Calculated properties

AgNiS2 in R-3m was studied in hybrid DFT (HSE06), where its sizes of the largest moments within atomic spheres (Ni) equals 1.12 μB. Within DFT (r2SCAN), SrYS2 in P4/mmm, #123 is found to have a plasma frequency of 4.57 eV, a rms Fermi velocity of 8.09 ×10⁵ m/s, a resistivity times mean free path of 19.4 ×10⁻¹⁶ Ω m², a lowest plasma frequency of 4.45 eV, a highest plasma frequency of 4.63 eV and a resistivity times mean free path along best axis of 18.9 ×10⁻¹⁶ Ω m². PmYCl3 in C2/m, #12 was studied in r2SCAN+rVV10 shifted to the HSE06 gap (remark: 4f levels left out), where its calculated onset above band gap equals 0.13 eV, its onset of direct absorption at 10 per μm equals 1.43 eV, its direct absorption at 589 nm equals 35 per μm and its efficiency of an ideal solar cell 0.5 μm thick by direct absorption equals 28.6 %. WMo2Fe in Cmmm was studied in DFT (r2SCAN), where its largest spin moment within a sphere equals 2.77 μB. SrNiRhSb2 in P4/nmm, #129 was studied in DFT (r2SCAN), where its quadrupole coupling size (Ni) equals 2.11 MHz, its highest NQR line (Ni) equals 1.05 MHz, its field gradient Vzz (Rh) equals -4.02 ×10²¹ V/m² and its field gradient's asymmetry (Rh) equals 0.00. Within DFT (r2SCAN), Ca3Sn2O7 in Cmcm, #63 is found to have a hole mass (along c) of 1.2 m_e, a hole mass (along b) of 5.1 m_e and a hole mass (along a) of 42 m_e. Within DFT (r2SCAN), the 99Ru Mössbauer spectrum of Ru2ZrAl in P4/mmm, #123 is found to have an isomer shift against Ru metal (Ru) of -0.28 mm/s, a quadrupole coupling (Ru) of -0.19 mm/s, a field gradient Vzz (Ru) of -2.51 ×10²¹ V/m² and a field gradient's asymmetry (Ru) of 0.00. C14H26Mo2N3NaO17 in P1, #1 was studied in r2SCAN+U+rVV10, where its elastic constant (C11) equals 31.5 GPa, its elastic constant (C12) equals 10.2 GPa, its elastic constant (C13) equals 16.7 GPa, its elastic constant (C22) equals 37.8 GPa, its elastic constant (C23) equals 16.8 GPa and its elastic constant (C33) equals 31.3 GPa. Within DFT (r2SCAN), Ag3Al in I4/mmm is found to have a mean Bader basin volume (Ag) of 18.2 Å³ and a mean Bader basin volume (Al) of 11.9 Å³. HfRh6Si4 in P-6m2, #187 was studied in DFT (r2SCAN), where its nearest neighbours (Rh–Si) equals 2.36 Å and its nearest neighbours (Hf–Rh) equals 2.98 Å. chalcostibite CuSbS2 was studied in r2SCAN+rVV10, where its field gradient Vzz (Cu) equals -0.76 ×10²¹ V/m², its field gradient's asymmetry (Cu) equals 0.67, its quadrupole coupling size (Cu) equals 4.02 MHz, its highest NQR line (Cu) equals 2.15 MHz, its field gradient Vzz (Sb) equals -24.5 ×10²¹ V/m² and its field gradient's asymmetry (Sb) equals 0.11. In the lab, AuSn (P63/mmc) shows a Young's modulus of 87 GPa (δ, bulk specimen, nanoindentation), a Poisson's ratio of 0.3 (δ, polycrystal, resonance) and a density of 11.74 g/cm³ (δ, NiAs type). Within DFT (r2SCAN), yuanjiangite (AuSn) is found to have a shear modulus of 23.1 GPa, a Young's modulus of 63.7 GPa, a Poisson ratio of 0.38, a density of 11.4 g/cm³, a hydrostatic bulk modulus of 85.4 GPa and a universal anisotropy index of 1.1. Sc2TaIr9 in P4/mmm was studied in DFT (r2SCAN), where its quadrupole coupling size (Ta) equals 251 MHz and its highest NQR line (Ta) equals 53.7 MHz. C8H14ClN3O4S in P21, #4 was studied in r2SCAN+rVV10, where its calculated band gap equals 3.2 eV. KTl3In2Br6 in C2/m, #12 was studied in r2SCAN+rVV10, where its electron density of states mass equals 0.84 m_e, its effective density of conduction states at 300 K equals 1.9e+19 per cm³, its distance to the next conduction band equals 0.76 eV, its hole mass equals 0.64 m_e, its hole density of states mass equals 1.1 m_e and its effective density of valence states at 300 K equals 3.1e+19 per cm³. Sc6Sn2Sb in P-62m, #189 was studied in DFT (r2SCAN), where its states at Fermi level with spin-orbit coupling equals 0.77 per eV per atom. Y6Zn23 in Fm-3m, #225 was studied in DFT (r2SCAN), where its absorption of a small sphere in water (400 to 700 nm) equals 13 μm²/μm³ and its absorption of a small sphere in water (700 to 1350 nm) equals 3.8 μm²/μm³. Within r2SCAN+rVV10, C26H32F2S2 in P-1, #2 is found to have an electron mass (at 4° from a) of 1.6 m_e and an electron mass (at 10° from the normal to the ac plane) of 6.6 m_e. Within r2SCAN shifted to the HSE06 gap, K2BaThO4 in P2/m, #10 is found to have a refractive index at 589 nm (at 33° from a) of 1.79, a refractive index at 589 nm (along b) of 1.86 and a refractive index at 589 nm (at 12° from c) of 1.89. Ba2Pd3GaSn4 in P-4m2, #115 was studied in DFT (r2SCAN), where its mean Bader basin volume (Ba) equals 26.5 Å³, its mean Bader basin volume (Pd) equals 24.3 Å³, its mean Bader basin volume (Ga) equals 21.1 Å³ and its mean Bader basin volume (Sn) equals 25.3 Å³. Within r2SCAN+rVV10, Ba2SnSbS5 in Cmc21, #36 is found to have a mean Bader charge (Ba) of 1.51 e, a mean Bader charge (Sn) of 1.29 e, a mean Bader charge (Sb) of 1.15 e and a mean Bader charge (S) of -1.09 e. Within r2SCAN shifted to the HSE06 gap, Na6CdCl8 in Fm-3m, #225 is found to have a refractive index at long wavelengths of 1.62, an electronic permittivity of 2.62, a refractive index at 589 nm of 1.64, a Abbe number of 45, an onset of direct absorption at 1 per μm of 5.90 eV and a calculated onset above band gap of 0.30 eV. Ba2MgZn4Sn3 in P-4m2, #115 was studied in DFT (r2SCAN), where its electrons per atom (filled shells, Ba 5p) equals 6.0, its band centre from the Fermi level (filled shells, Ba 5p) equals -13.73 eV, its electrons per atom (filled shells, Zn 3d) equals 10, its band centre from the Fermi level (filled shells, Zn 3d) equals -7.51 eV, its electrons per atom (filled shells, Sn 5s) equals 1.7 and its band centre from the Fermi level (filled shells, Sn 5s) equals -7.47 eV. C5H3N3O5 in Pna21, #33 was studied in r2SCAN+rVV10, where its energy of formation equals -0.2 eV per atom.